Calculated properties

Q: What does DFT-r2SCAN give for WMgLuLiO$_{6}$ (R3, no. 146)?
A: The computed VBM–CBM gap is 3.8 eV.

Q: What does DFT-r2SCAN give for NbGa4 (Cm)?
A: The computed VBM–CBM gap is 0.0 eV.

Q: What does HSE06 with spin-orbit coupling give for CsCdSb (P-6m2)?
A: The computed VBM–CBM gap is 0.5 eV.

Task: estimate the DFT-HSE06 result for DyAlO3 (Pnma) (remark: 4f levels left out).
Answer: computed VBM–CBM gap 7.5 eV

Q: What does DFT-HSE06 give for ThI₃Cl (P2₁/c)?
A: The computed VBM–CBM gap is 3.2 eV.

Q: What does DFT-HSE06 give for TaBi$_{2}$NaO$_{6}$ (R3, no. 146)?
A: The computed VBM–CBM gap is 4.4 eV.

Task: estimate the DFT-HSE06 result for RbCsS$_{2}$ (Imm2, no. 44).
Answer: computed VBM–CBM gap 2.8 eV

Task: estimate the DFT-HSE06 result for Cs$_{3}$I$_{3}$O$_{8}$ (Cm, no. 8).
Answer: computed VBM–CBM gap 2.8 eV

Q: What does DFT-r2SCAN give for NiAs-type TiTe (P63/mmc) (no spin)?
A: The computed VBM–CBM gap is 0.0 eV.

Q: What does DD-RSH-CAM with spin-orbit coupling give for Cd$_{3}$K$_{2}$CsP$_{3}$ (P$\bar{6}$2m, no. 189)?
A: The computed VBM–CBM gap is 1.0 eV.

Q: What does DFT-HSE06 give for BaO (Cmcm, no. 63)?
A: The computed VBM–CBM gap is 3.4 eV.
Experimentally, BaO (rocksalt, Fm-3m) has a band gap of 4.0 eV.

Q: What does DFT-PBEsol give for Ni$_{2}$Ba$_{2}$O$_{5}$ (I4$_{1}$/amd, no. 141)?
A: The computed VBM–CBM gap is 0.2 eV.

Q: What does r2SCAN+rVV10 give for KBe2F5 (I41)?
A: The computed VBM–CBM gap is 7.9 eV.

Q: What does DD-r2SCANH with spin-orbit coupling give for Sr$_{2}$SiP$_{4}$ (I$\bar{4}$2d, no. 122)?
A: The computed VBM–CBM gap is 1.6 eV.

Q: What does G0W0 with spin-orbit coupling give for SrIF (P4/nmm)?
A: The computed VBM–CBM gap is 6.5 eV.

Q: What does r2SCAN+rVV10 give for VRbBr$_{3}$ (C222$_{1}$, no. 20)?
A: The computed VBM–CBM gap is 2.2 eV.

Q: What does HSEsol give for Rb$_{3}$SbS$_{3}$ (P2$_{1}$3, no. 198)?
A: The computed VBM–CBM gap is 3.5 eV.

Task: estimate the DFT-r2SCAN result for NiTl$_{2}$SbO$_{5}$ (P1, no. 1).
Answer: computed VBM–CBM gap 1.4 eV

Task: estimate the DD-r2SCANH result for alpha-MgH$_{2}$.
Answer: computed VBM–CBM gap 6.2 eV

Q: What does PBE0 give for SrSiF$_{6}$ (R$\bar{3}$m, no. 166)?
A: The computed VBM–CBM gap is 10.7 eV.

Task: estimate the DFT-HSE06 result for Lu$_{2}$LiNaO$_{4}$ (C2/c, no. 15).
Answer: computed VBM–CBM gap 5.7 eV

Task: estimate the DFT-HSE06 result for anti-PbCl2-type Rb$_{2}$S.
Answer: computed VBM–CBM gap 3.1 eV

Q: What does r2SCANh give for CaBe2N2 (I4/mcm)?
A: The computed VBM–CBM gap is 3.6 eV.

Task: estimate the DFT-HSE06 result for KPbAs (P63/mmc).
Answer: computed VBM–CBM gap 0.5 eV